First-principles data

We ran optB88-vdW//rev-vdW-DF2 on the reaction Ru(Me-amd)2(CO)2* → Ru(Me-amd)(CO)2* + Me-amd* on Ru(0001) precovered with 10.1 H per nm² (1.59 nm² cell, Me-amd: N,N'-dimethylacetamidinate) (remark: the same calculation in rev-vdW-DF2 missed its lab check on clean surfaces' barriers; the search may have missed a lower arrangement of the layer; the clean surface was searched harder than the layer; it binds differently on the clean surface) and found that its ΔΔE_TS (covered − clean, each vs. gas phase) is 1.16 eV.
When the reaction SiH3CH3* → CH3* + SiH3* on Co/Si-terminated CoSi(100) precovered with 1.3 iPr-amd per nm² (1.56 nm² cell, iPr-amd: N,N'-diisopropylacetamidinate) is calculated with RPBE//rev-vdW-DF2 (remark: the barrier may be too high, as the path starts above the reactants' lowest state; the clean surface was searched harder than the layer; the clean surface's cell may differ in width; the clean surface's value is doubtful), the ΔΔE_TS (covered − clean, each vs. gas phase) is 0.65 eV.
We ran HSE06 (relaxed in HSE06) on a single H trapped at an O vacancy in amorphous Sn–Zn–O with an Sn:Zn cation ratio of 1:1 (site-averaged, EF at the CBM, relative to ½O2 and ½H2) (remark: a learned potential made the glass; not checked against measurements; some of its traps are shallow in r2SCAN, and may ionise in a larger cell) and found that its ΔEf (charge -1) is 3.99 eV.
When a N atom occupying an O lattice site paired with a Li interstitial (N_{O}–Li_{i}) in beta-Ga2O3 (charge +1, spin 1/2, on the O site with 3 Ga at a mean 1.87 Å, about C1 symmetry, nucleus: N with 3 Ga at 1.89 to 1.95 Å, part of the defect and with the most spin) is calculated with DD-PBE0 on HSE06 geometries, the a_iso(¹⁴N) is 35.0 MHz, the axial part b of the ¹⁴N hyperfine interaction (A∥ = a_iso + 2b) is 41.6 MHz, the quadrupolar coupling constant CQ for nitrogen-14 is 4.25 MHz and the integrated spin magnetization in the atom's Voronoi volume is 0.892 electrons.
We ran optB86b-vdW on a bilayer of GaSe-type Ga2SSe (S-Ga-Ga-Se from the bottom) on HfS2 in AbC BccB stacking (sites lettered from the bottom, anions in capitals, strained to a common lattice) (remark: not checked against measurements; sensitive to the choice of valence shells) and found that its energy relative to AbC AbbA stacking is 14.69 meV per unit cell and its vertical separation between the closest atomic planes of neighboring layers is 3.121 Å.
We ran HSE06 on a Hf atom occupying an Al lattice site paired with a Hf atom occupying an Al lattice site (HfAl–HfAl) in wurtzite AlN (charge-state-specific ground-state geometry) (remark: not checked against measurements) and found that its change in charged-state formation energy at EF = VBM, q = +1, hydrostatic ΔV/V = -1.5% is 349 meV, its change in charged-state formation energy at EF = VBM, q = +1, hydrostatic ΔV/V = +1.5% is -336 meV, its change in defect formation energy at -2% biaxial strain in the (001) plane for charge state +1, with the Fermi level at the VBM is 580 meV, its change in defect formation energy at +2% biaxial strain in the (001) plane for charge state +1, with the Fermi level at the VBM is -627 meV, its formation energy at -1% strain under [100] uniaxial stress relative to the unstrained crystal, charge state +1, energetically most favourable orientation, Fermi level at the valence band maximum is 82 meV and its formation energy at +1% strain under [100] uniaxial stress relative to the unstrained crystal, charge state +1, energetically most favourable orientation, Fermi level at the valence band maximum is -117 meV.
When the gas-phase dissociative electron attachment e⁻ + Ti(NMe2)3(O2CH) → Ti(NMe2)3⁻ + O2CH is calculated with B2GP-PLYP-D3(BJ)//ωB97X-D3(BJ) (remark: not checked against measurements; a ground state's spin is unsure), the thermodynamic threshold (T = 0 K) is 5.47 eV.
When cyclo[CH2CH2CH2CH2CH2]* → cyclo[CH2CH2CH2CH2CH]* + H* on the Si-terminated HfSi(210) surface (b < c < a setting) is calculated with optB88-vdW//rev-vdW-DF2 (remark: the same calculation in rev-vdW-DF2 missed its lab check), the Ea from the adsorbed reactant is 1.01 eV and the transition-state energy referenced to the vapour-phase reactant is 0.36 eV.
When a surface Rh atom (bonded to 9 Rh, and to N of the adsorbate; 0.1 Å above the adsorbate-free surface's top heavy atom) beside intact adsorbed HNEt2 on pristine Rh(111) (surface concentration Γ = 1.01 nm⁻²) is calculated with r2SCAN+rVV10, the minimum bond distance r_min(Rh–Rh) is 2.69 Å, the longest Rh–Rh bond is 2.75 Å and the bond length between surface Rh and adsorbate N is 2.16 Å.
When the intermediate minimum along the reaction coordinate for Nb–O scission by HCl in the water-solvated Nb2O5 model cluster NbO(OH)2-ONbO(OH)2 (3 further explicit waters, etchant at 1 mol/L, its parts already together, a path on which the metal first binds the new group; at this point: with the bond whole and a new group other than water on the metal) is calculated with ωB97M-V/SMD//B3LYP-D4, the Wiberg bond order (WBO) of the niobium–oxygen bond to the leaving group is 1.06, the q_IAO(central Nb) is 1.69 e, the net atomic charge of the leaving O from IAO population analysis is -0.77 e and the Wiberg index of the Nb–Cl bond just formed is 0.62.
When polar orthorhombic (Pca21) Hf0.5Zr0.5O2 with Sc on 3.12% of the cation sites and H on 1.56% of the anion sites (fully relaxed, one Zr16Hf15ScO63H special quasirandom structure (SQS), single-domain, x_1 along the long axis and x_3 along P, with P referenced to fluorite) is calculated with HSE06 (remark: not checked against measurements), the elastic stiffness constant C44 is 92 GPa, the elastic stiffness constant C55 is 86 GPa and the elastic stiffness constant C66 is 126 GPa.
We ran optB88-vdW//rev-vdW-DF2 on the reaction Al(CH3CH(CH2)CH3)(hfac)* → Al(CH3CH(CH2)CH3)* + hfac* on Al/Cu-terminated η2-CuAl(001) (axes b < c < a) (hfac: hexafluoroacetylacetonate) (remark: the same calculation in rev-vdW-DF2 missed its lab check; a lower path, on which other bonds change too, may exist; further bonds break past the saddle) and found that its Ea from the adsorbed reactant is 1.83 eV.
When Pb on free-standing 1L h-BN with a single-ring hexavacancy is calculated with RPBE on r2SCAN+rVV10 geometries (remark: the same calculation in r2SCAN+rVV10 missed its lab check), the adsorption energy at the most stable site, relative to the isolated atom (positive = bound) is 4.52 eV, the transition-state energy for penetration relative to the free atom is -4.43 eV, the relative energy of the deepest site (zero: adatom on pristine sheet) is -4.51 eV and the saddle-point energy for permeation through the sheet, relative to an adatom on the pristine sheet is -4.41 eV.
When an O atom (bonded to 1 In and 2 Ga; 2.38 Å from the defect) at interstitial H (charge -1; as a hydroxyl; nearest metals In at 2.6 Å, Ga at 2.6 Å, In at 2.6 Å, In at 2.6 Å and Ga at 2.9 Å) in non-crystalline In–Ga–Zn oxide with [In]:[Ga]:[Zn] = 3:2:1 is calculated with r²SCAN (remark: not checked against measurements; a learned potential made the glass; it may ionize in a larger cell; metals trap two of the electrons, and in HSE06 such forms are almost never as stable as charge +1; without the cell's charged background, about 0.2 eV higher per unit of positive charge; with the core hole its sign may differ), the O 1s binding energy shift in the initial-state approximation, relative to the O mean in the pristine film is 0.53 eV and the initial-state O 1s core-level binding energy shift relative to the same atom in the defect-free structure is 0.03 eV.
We ran CCSD(T)//ωB97X-D3(BJ) on gaseous Si(CH2tBu)F3 (name: trifluoro(neopentyl)silane) (remark: the ion is at best metastable; a dipole-bound anion wouldn't show in this basis) and found that its adiabatic electron affinity Eea is -0.94 eV.
We ran r2SCAN+rVV10 on tetragonal (P42/nmc) Hf0.5Zr0.5O2 with Mg on 3.12% of the cation sites and Ta on 6.25% of the cation sites (stress-free, one quasi-random Zr15Hf14Ta2MgO64 cell) (remark: not checked against measurements; the tetragonal cell is distorted, and is tetragonal only on average; the atoms moved further after the cell was relaxed, which leaves some stress) and found that its bulk modulus K (VRH) is 172 GPa and its shear modulus G (VRH) is 50 GPa.
When a Ga atom occupying an Al lattice site paired with a Si atom occupying an Al lattice site (GaAl–SiAl) in theta-Al2O3 (space group C2/m) (charge-state-specific ground-state geometry) is calculated with DD-r2SCAN (remark: not checked against measurements), the P_min (q = -1, EF at VBM), lowest principal value of the elastic dipole tensor Pij (P > 0 for expansion) is -1.7 eV, the middle eigenvalue of the elastic dipole tensor, charge state -1, EF at the valence band maximum (positive for lattice expansion) is 11.0 eV and the P_max(q = -1, EF = E_VBM), largest eigenvalue of the elastic dipole tensor (positive = expansion) is 14.3 eV.
When a Mg atom occupying a Ga lattice site paired with a Mg atom occupying a Ga lattice site (MgGa–MgGa) in cubic GaP (charge -1, spin 1/2, about C2v symmetry, nucleus: Ga with 4 P at 2.35 to 2.37 Å, 5.97 Å from the atom with the most spin, mean of 2 alike) is calculated with r2SCAN on HSE06 geometries (remark: probably depends on the cell's size; rough, as it's sensitive to the k-mesh; the isotropic part lacks core polarization; in a test radical the isotropic part was over 25% off the all-electron value), the ⁶⁹Ga isotropic hyperfine coupling is -9.59 MHz and the anisotropic part (A∥ − a_iso)/2 of the ⁶⁹Ga hyperfine interaction is 3.89 MHz.
We ran PBEsol + non-self-consistent spin-orbit coupling on rescaled r2SCAN geometries on a self-supporting film (orientation (001), thickness 1.79 nm) of PtSi (space group Pnma) ([010] transport at 300 K, 24 atomic layers, two Si-terminated surfaces with an as-cut outer Si–Pt interlayer distance of 0.66 Å) (remark: not checked against measurements) and found that its ballistic Landauer conductance per unit width at μ − EF = -0.2 eV is 10.8 G₀/nm, its ballistic Landauer conductance per unit width at μ − EF = -0.1 eV is 10.6 G₀/nm, its ballistic Landauer conductance per unit width at μ − EF = +0.1 eV is 9.68 G₀/nm and its ballistic Landauer conductance per unit width at μ − EF = +0.2 eV is 9.46 G₀/nm.
We ran r2SCAN+rVV10 on Mg-substituted rocksalt SrO (4 Mg_Sr per 16-f.u. cell) (one SQS realization, zero-stress geometry, s.g. P1) (remark: not checked against measurements) and found that its normalized projection of the VBM onto O atoms is 0.92, its normalized projection of the VBM onto Sr atoms is 0.08, its Sr contribution to the conduction band minimum is 0.57, its O contribution to the conduction band minimum is 0.28 and its Mg contribution to the conduction band minimum is 0.15.
We ran r2SCAN+rVV10 on a free-standing (011) film of 8 cation layers cut from polar orthorhombic (Pca21) Hf0.5Zr0.5O2 (polar axis c, Hf and Zr in alternate planes, with 3 × (O added as a peroxide) on each face per 37 Å² cell) (remark: not checked against measurements; includes the effect of the field from its faces' net charge; the bare film is only metastable) and found that its ΔE_rxn for bare film + O2 → surface peroxide, per O added (negative if exothermic) is 0.362 eV.
When the etch step (*O)SiF3 + HF(g) + NH3(g) → *OH + NH3(g) + SiF4(g) (HF breaking the last Si-O back bond, with NH3 as the proton's relay; once the site has reacted with 2 HF) on amorphous SiO2 terminated with free OH groups at 1.4 per nm² (reaction site: Si, initial bonds to F: 1.56, 1.57 and 1.58 Å, to O: 1.59 Å, bond broken: 1.59 Å, cell area: 1.45 nm²) is calculated with r2SCAN+rVV10 (remark: one patch of a glass that a learned potential made; one site of one small amorphous model; the surface is metastable, as it has a lower form), the outward surface dipole change per cell from before to after the step, with any gas-phase product removed is 0.28 e Å.
We ran r2SCAN on HSE06 geometries on a Si atom occupying a La lattice site (SiLa) in hexagonal La2O3 (space group P-3m1) (charge 0, spin 1/2, about Cs symmetry, nucleus: La with 7 O at 2.35 to 2.76 Å, 4.06 Å from the atom with the most spin, mean of 2 alike) (remark: hardly checked against measurements for such a metal; this charge is never the stable one; probably depends on the cell's size; the orbital term is left out, and may be large; the isotropic part lacks core polarization) and found that its isotropic HFCC for lanthanum-139 is 12.4 MHz and its axial component T of the ¹³⁹La A-tensor (A∥ = a_iso + 2T) is -0.23 MHz.
We ran PBE0-D3(BJ)/SMD//B3LYP-D4 on aqueous Si–N hydrolysis (cluster: SiF3-NHSi(CH3)3, model for: SiCN, reagent: H2O, assisting species: H3PO4) (associative pathway, 3 additional explicit waters, etchant concentration 1 mol/L) (remark: this method missed its lab check; ωB97M-V's Si-N barriers are far below those from measured etch rates) and found that its ΔG‡ at 25 °C (maximum rise in G from the reactants or any prior minimum) is 56.6 kJ mol⁻¹ and its common logarithm of the transition-state theory (TST) rate per bond per second in 1 molar etchant at 25 °C is 2.9.
When Se on P's site next to a vacancy of In in zinc-blende InP (space group F-43m) (in its lowest form at each charge) is calculated with r²SCAN (remark: the spin is unsure), the (0/−1) charge transition level above the VBM is 0.23 eV, the rate of change with pressure of ET − EV for the (0/-1) level is -18 meV/GPa and the pressure dependence of the (0/-1) level depth below EC, d(EC − ET)/dP is 103 meV/GPa.
We ran HSE06 on hydrogen interstitial close to the amorphous HfO2/amorphous SiO2 interface (within amorphous HfO2, 0.1 Å off interface 1, attached to 1 O in charge state q = +1, to 1 Si in charge state q = -1, electron chemical potential at the VBM of a-HfO2, H2 molecules as reference) (remark: one site in one model; not checked against measurements) and found that its ΔEf, charge state +1 is -2.78 eV.
When the removal of one surface atom as WO2Br2(g) on initially clean monoclinic WO3(001) with 1.8 HBr per nm² adsorbed (surface unit cell of 1.08 nm²) is calculated with rev-vdW-DF2//r2SCAN+rVV10 (remark: not checked against measurements; an upper bound), the removal energy at the easiest site found, with any ligands taken from the surface is 3.84 eV.
When a surface Hf atom (bonded to 6 O, and to N of the adsorbate; 1.9 Å below the adsorbate-free surface's top heavy atom) beside intact adsorbed pyridine on hydroxylated monoclinic HfO2(-111), with 2.3 terminal OH, 2.3 bridging OH and 2.3 H2O per nm² (coverage 0.76 per nm²) is calculated with HSE06 ΔSCF on r2SCAN+rVV10 geometries (remark: its lab check passed, but had no case like this; less sure for a transition metal in a compound), the Hf 4f7/2 core-level shift with respect to the substrate line is 0.24 eV.
We ran r2SCAN on HSE06 geometries on C on B's site next to a vacancy of B in BN (space group F-43m) (charge 0, spin 1, about Cs symmetry, nucleus: B with 4 N at 1.51 to 1.58 Å, 1.51 Å from the atom with the most spin) and found that its nuclear quadrupole coupling constant of ¹¹B is -0.56 MHz and its integrated spin magnetization in the atom's Voronoi volume is -0.009 electrons.
When O-vacancy defect near the interface of an amorphous ZrO2 film on amorphous SiO2 (a-ZrO2 side, 3.0 Å from interface 2, site with 4 Zr nearest neighbors) is calculated with TASK (remark: one site in one model; the glass itself may hold the carrier; a lower structure may be missing; the same calculation in HSE06 missed its lab check), the trap energy ET − EV for the +2/0 transition, with respect to the a-ZrO2 valence band is 4.35 eV.
When the gas-phase oxidative addition IrCp + NH3 → IrH(NH2)Cp is calculated with transition-state theory with Eckart tunneling on CCSD(T)//ωB97X-D3(BJ) (remark: the same calculation in ωB97M-V missed its lab check on rates; in ωB97M-V at 300 °C it's limited by collisions, so only an upper bound; needs a change of spin, so may be far slower; overstated, as the saddle lies below the reactants; may be far slower at low pressure; strong spin-orbit coupling is left out; its basis overbinds saddles with such heavy atoms, so the barrier is probably too low), the log10(k∞/cm³ molecule⁻¹ s⁻¹) at 100 °C on the triplet surface is -9.3, the log10(k∞/cm³ molecule⁻¹ s⁻¹) at 200 °C on the triplet surface is -9.2, the log10(k∞/cm³ molecule⁻¹ s⁻¹) at 300 °C on the triplet surface is -9.2 and the log10(k∞/cm³ molecule⁻¹ s⁻¹) at 400 °C on the triplet surface is -9.1.
We ran rev-vdW-DF2 on the reaction SiH3Cl* → SiH2Cl* + H* on Si-terminated CoSi2(111) precovered with 1.3 iPr-amd per nm² (1.49 nm² cell, iPr-amd: N,N'-diisopropylacetamidinate) (remark: DFT didn't follow the whole path) and found that its length of the breaking Si-H bond in the transition state is 1.70 Å, its magnitude of the imaginary frequency at the transition state in the rigid-slab approximation is 156 1/cm, its net QTAIM charge on the adsorbate in the transition state is -0.42 e and its ZPE correction to Ea,fwd is -0.08 eV.